With M06-SX, we obtain for PbCd$_3$S$_3$Se [R3m, #160] a computed smallest valence-to-conduction band gap at the same k-point of 1.901 eV. Calculations on CdSnMg$_2$O$_4$ [Pmm2, #25] with DFT-HSE06 yield a computed smallest valence-to-conduction band gap at the same k-point of 2.018 eV and a median of the optical transition energies of 5.574 eV. Calculations on Ga$_4$Al$_4$Te$_3$SeS$_4$ [P3m1, #156] (-1.5% [11-20] uniaxial strain) with PBEsol0 yield a computed smallest valence-to-conduction band gap at the same k-point of 2.193 eV. With LAK, we obtain for In$_2$Al$_4$P$_3$Sb$_3$ [P-4m2, #115] a computed smallest valence-to-conduction band gap at the same k-point of 1.065 eV. Calculations on MgZnPbTiO$_6$ [R3, #146] with DFT-HSE06 yield a computed smallest valence-to-conduction band gap at the same k-point of 3.460 eV. Calculations on lead zirconate [R-3c, #167] (+1.5% shear, axes [1-100] and [0001]) with DFT-HSE06 yield a computed smallest valence-to-conduction band gap at the same k-point of 3.639 eV, a median of the optical transition energies of 7.737 eV, an E$_{strained}$ − E$_{unstrained}$ of -0.098 meV per atom and a σ$_{shear}$ of 0.498 GPa. With TASK, we obtain for SrZrTeO$_6$ [P312, #149] a computed smallest valence-to-conduction band gap at the same k-point of 4.465 eV. With DFT-HSE06, we obtain for RbKSc$_2$P$_2$O [I4mm, #107] (in the RbKSc$_2$As$_2$O lattice) a computed smallest valence-to-conduction band gap at the same k-point of 0.837 eV. With TM, we obtain for SiS [Cmc21] (+2.25% uniaxial strain along [100], other dimensions held) (remark: doubtful: the gap is so narrow that the bands may be crossed or inverted) a computed smallest valence-to-conduction band gap at the same k-point of 0.209 eV. Calculations on sulfur trioxide [P2$_1$/c, #14] (+2% [001] uniaxial strain) with DFT (LDA) yield a computed smallest valence-to-conduction band gap at the same k-point of 5.816 eV. Calculations on YRhH$_6$ [R-3m, #166] with DD-RSH-CAM yield a computed smallest valence-to-conduction band gap at the same k-point of 3.054 eV. Calculations on Al$_5$BNP$_3$As$_2$ [Pm, #6] ((100) in-plane biaxial strain of +2%, no out-of-plane cell relaxation) with DFT-r2SCAN yield a computed smallest valence-to-conduction band gap at the same k-point of 0.411 eV. When unstrained WO3 (P21/c) is measured, the smallest direct gap is 3.5 eV (direct optical gap, photoelectrochemical). With PBEsol0, we obtain for orthorhombic tungsten trioxide [Pbcn, #60] (under uniaxial strain of +3.6% in the [001] direction, other dimensions fixed) a computed smallest valence-to-conduction band gap at the same k-point of 3.525 eV. With r2SCAN50, we obtain for C$_{26}$H$_{10}$N$_4$ [P-1, #2] (2 GPa) (remark: doubtful: the k-mesh, or the interpolation on it, may be too coarse) a computed smallest valence-to-conduction band gap at the same k-point of 2.508 eV. With SCAN+rVV10, we obtain for LiZn$_2$GaS$_4$ [I-42m, #121] ((100) plane strained biaxially by -0.8%) a computed smallest valence-to-conduction band gap at the same k-point of 2.999 eV. Calculations on calcium metavanadate [P4/mmm, #123] (in the CaTa$_2$O$_6$ lattice) with SCAN yield a computed smallest valence-to-conduction band gap at the same k-point of 0.478 eV.